We ran rSCAN on Hf2S2Se4Zr (P3m1) and found that its computed E_g (direct) is 1.236 eV. When Cd2Mg2SSe3 (P3m1) is calculated with LAK, the computed E_g (direct) is 2.025 eV.